Sc3In(SH)4S4 [P3m1], (11-20) surface / r2SCAN / specific surface energy: 0.59 J/m2
MoCoSi [Ama2, orthorhombic] / r2SCAN / net magnetic moment μ: 0.00 μ_B/atom
Li₄Be₃ZnSb₄ [I4̄2m, tetragonal] / r2SCAN / G-modulus: 48 GPa / E: 113 GPa
CsNa₂Ba₂H₅I₂ [I4/mmm, tetragonal] / r2SCAN / G-modulus: 14 GPa / E: 35 GPa
Bi₂MnSe₄ [C2/m, monoclinic] / r2SCAN+rVV10 / V/N: 26.4 Å³/atom
Li₃Zn₄NbS₈ [P4̄, tetragonal], (103) face / r2SCAN / specific surface energy: 0.47 J/m2
GeS [P4₂/mnm, tetragonal] / r2SCAN / calculated VBM–CBM gap: 0.21 eV [measured: GeS (phase not stated): band gap 1.65 eV (direct)]
Ni₇Pt₂₅ [R3̄m, rhombohedral] / r2SCAN (remark: the magnetic order is undecided) / net magnetic moment μ: 0.40 μ_B/atom
KTiO(OH)₃ [R3̄c, rhombohedral] / HSE06 / calculated min. direct gap: 6.78 eV / ρ: 2.07 g/cm^3 / energy relative to competing phases: 38 meV/atom
K₂ZrGe₂O₇ [C2/c, monoclinic] / r2SCAN+rVV10 / formation energy: -2.47 eV per atom
Zn₂₄S₂₃ [Cm, monoclinic], without spin polarization / r2SCAN / V/N: 19.6 Å³/atom
Sr₂GaNbO₆ [I4/m, tetragonal] / r2SCAN / formation energy: -2.98 eV per atom
ZnMn₁₂Al₇Si₁₁O₄₄(AsO₄) [P1, triclinic] / r2SCAN+U / ρ: 4.31 g/cm^3 / energy relative to competing phases: 13 meV/atom
GdAg₁₂Cd₁₂Ga₁₁Te₃₆ [Cm, monoclinic] / r2SCAN+rVV10 / V/N: 31.8 Å³/atom
C38-type MnAlGe, (001) face, slab: large / r2SCAN / meta-GGA (r2SCAN) adsorption energy for *C: 3.08 eV / meta-GGA (r2SCAN) adsorption energy for *O: -0.01 eV / carbon adsorption energy minus oxygen adsorption energy with the r2SCAN meta-GGA functional: 3.09 eV
Hf6Mn7Cd8 [P-1] / r2SCAN / ρ: 9.93 g/cm^3 / energy relative to competing phases: 78 meV/atom / cohesive energy of the solid: 3.34 eV per atom / DOS at the Fermi level: 0.54 per eV per atom